Computed values

monoclinic HfO2 [P21/c, #14], V_Hf-W_Hf associate, total magnetization (μB): 1 for q = -1, 0 for q = -2 | HISS (remark: one charge is never the lowest (negative U)) | ΔQ in the one-dimensional configuration coordinate diagram (-1/-2) 3.35 amu^½ Å | ΔR_max between charge states -1 and -2 0.21 angstrom
silicon vacancy (V_Si) in the vicinity of the Si(111)-SiO2 interface, site coordinated to 4 Si in the Si layer, 1.9 Å from interface 1, Fermi level at the top of the Si valence band, with respect to elemental Si | HSE06 hybrid DFT (remark: one site in one model; a nearby site is lower; a lower state of another sort isn't counted; not checked against measurements) | formation energy of the 0 charge state 3.32 eV | formation energy of the -1 charge state 4.38 eV
hydroxylated w-ZnO(0001) with a bridging OH coverage of 5.6 nm⁻², surface Zn atom (bonded to 4 O; 1.3 Å below the adsorbate-free surface's top heavy atom) beside intact adsorbed trisilylamine, adsorbed at an areal density of 0.92/nm² | r2SCAN+rVV10 (remark: the slab has an unscreened polarization field; at best metastable, as a reacted form is lower; a bond of the surface opens) | minimum Zn–O bond length 1.95 angstrom | max. Zn-O bond distance 2.01 angstrom
amorphous Ga-Zn-O with Ga:Zn = 1:5, O atom (neighbours Zn at 1.91 Å (which has 4 O), Zn at 1.92 Å (4 O), Zn at 1.92 Å (4 O), Zn at 2.41 Å (4 O); 2.79 Å from the defect) at interstitial H (charge -1; as H on metal; nearest metals Zn at 1.6 Å, Zn at 1.6 Å, Zn at 2.8 Å, Zn at 2.9 Å and Zn at 3.2 Å) | HSE06 on r2SCAN geometries (remark: such values missed their lab check; a learned potential made the glass; usually not the lowest form at this charge; includes a lasting rearrangement of the glass) | C_Q(¹⁷O) 2.33 MHz | quadrupolar asymmetry parameter η_Q 0.34
adsorbed Al(CH3)3 on Mo(110) with preadsorbed N(CH3)2 at 4.5 per nm², surface cell area 1.12 nm² | optB88-vdW//rev-vdW-DF2 (remark: the same calculation in rev-vdW-DF2 missed its lab check on clean surfaces) | adsorption energy E_ads (negative = bound) -0.61 eV
tetrakis(dimethylamino)hafnium on a pristine IrO2(110) surface, coverage 0.83 per nm², reacted: split into HfC8H23N4 (on Ir and O) and H (on Ir), 1 C-H bond opened | r2SCAN+rVV10 (remark: this method missed its lab check; the thin slab distorts) | reactive adsorption energy from the gas (negative if exothermic) -7.67 eV
clean Ge(100)-p(2×2) with buckled dimers, surface Ge atom (bonded to 3 Ge, and to N of the adsorbate; 0.5 Å below the adsorbate-free surface's top heavy atom) beside intact adsorbed NMe3, adsorbed at an areal density of 0.78/nm² | HSE06 ΔSCF on r2SCAN+rVV10 geometries (remark: a 3p hole stands in for the 3d one) | Ge 3d5/2 BE (vs. E_vac of the adsorbate-free surface, one-point calibration to experiment) 34.25 eV | Ge 3d5/2 CLS relative to the substrate component 0.43 eV
the reaction CH3CH2I* → C2H5* + I* on Ru(0001) precovered with 2.9 CH2CHCH2 per nm², 1.02 nm² cell | harmonic transition-state theory on rev-vdW-DF2 (remark: this method missed its lab check on clean surfaces' barriers; the program warned about an electronic state) | log10(k_f/s⁻¹) at 200 °C 11.1 | log10(k_f/s⁻¹) at 300 °C 11.5 | log10(k_f/s⁻¹) at 400 °C 11.7 | log10 k_b (s⁻¹ per site, unit coverages) at 300 °C -2.1
polar orthorhombic (Pca21) HfO2 with Y on 6.25% of the cation sites and Ta on 6.25% of the cation sites, (001) film at +2% biaxial strain, one quasi-random Hf28Y2Ta2O64 cell, uniform polarization reversal through the tetragonal structure | DFT (PBEsol) (remark: not checked against measurements; the tetragonal structure is no minimum here, so the path may pass by others) | E_reversed − E_initial (dopants fixed in place) -3.4 meV per formula unit | P_s along c (ΔP/2) 46.2 μC/cm²
Ta at the Σ7 symmetric tilt GB with (321) boundary plane and [-111] rotation axis in fcc Rh, solute on the Rh site 2.4 Å away from the interface plane, boundary area of 0.81 nm² per solute atom | r2SCAN meta-GGA (remark: this method missed its lab check) | E_seg relative to a substitutional site in bulk Rh (negative if bound) 0.18 eV
α-quartz SiO2(0001) with 9.7 geminal silanols per nm², In atom (in C2H6In; bonded to 2 C, and to 2 O of the surface) of the adsorbed product of the step O-H* + InMe3 → O-InMe2* + CH4, coverage 0.70 per nm² | r2SCAN ΔSCF on r2SCAN+rVV10 geometries (remark: not checked against measurements; the product may have lower forms) | In 3d5/2 core-level shift vs. In bonded to 3 C in gas-phase TMIn 0.03 eV | In 3d5/2 ΔBE (initial state) relative to In bonded to 3 C in gaseous trimethylindium (TMIn) 0.71 eV | final-state part of the In 3d5/2 CLS vs. In bonded to 3 C in gas-phase trimethylindium -0.68 eV
bare Co(0001), ordered monolayer of the sulfonic acid C6H6O3S (R-SO3H → RSO3* + ½ H2, R = phenyl), 4.76 molecules per nm², 2 per cell | optB88-vdW on rev-vdW-DF2 geometries (remark: not checked against measurements) | energy of reaction per attached molecule starting from the unfunctionalised substrate and the gas (negative if downhill) -1.88 eV
rutile SnO2, Pd_Sn, charge +1, spin 1/2, about C2v symmetry, nucleus: O with 1 Pd at 1.95 Å and 2 Sn at 2.10 Å, 3.9 Å from the atom with the most spin | HSE06 hybrid DFT (remark: the sign means little, as η is near 1) | ¹⁷O quadrupole coupling constant 8.14 MHz | electric field gradient asymmetry parameter 0.96
amorphous oxide with a metal composition of In:Ga:Zn = 4:1:1, O atom (bonded to 3 In and 1 Zn; 3.98 Å from the defect) at interstitial H (charge -1; as a hydroxyl; nearest metals Ga at 2.5 Å, Ga at 2.5 Å, In at 2.6 Å, In at 2.7 Å and In at 2.8 Å) | r2SCAN meta-GGA (remark: not checked against measurements; a learned potential made the glass; the structure isn't a minimum in HSE06; metals trap two of the electrons, and in HSE06 such forms are almost never as stable as charge +1; without the cell's charged background, about 0.2 eV higher per unit of positive charge; with the core hole its sign may differ) | initial-state O 1s binding energy relative to the average for oxygen in the defect-free film -0.04 eV | initial-state O 1s core-level binding energy shift relative to the same atom in the defect-free structure 0.13 eV
isolated Cu adatom on Al(111) with 25% Ti in the top layer | transition-state theory on r2SCAN+rVV10 (remark: not checked against measurements; the adatom is metastable, as it's lower once it enters or rearranges the surface; the added element's arrangement is assumed) | hopping rate per path in the easiest direction at 25 °C 1.1e+09 s⁻¹ | hopping rate per path in the easiest direction at 100 °C 4.9e+09 s⁻¹ | hopping rate per path in the easiest direction at 250 °C 2.6e+10 s⁻¹ | hopping rate per path in the easiest direction at 400 °C 6.7e+10 s⁻¹
tetragonal NbAl3 [I4/mmm, #139], Bi diffusion via vacancies, occupying the Al lattice site, associated with a missing Al atom | RPBE on r2SCAN geometries (remark: not checked against measurements; activation energies built on it missed their lab check) | migration energy in the (001) plane 1.06 eV | upper limit on the migration energy for diffusion in all three dimensions 1.92 eV | highest saddle-point energy for solute jumps, relative to the most stable solute–vacancy pair 0.64 eV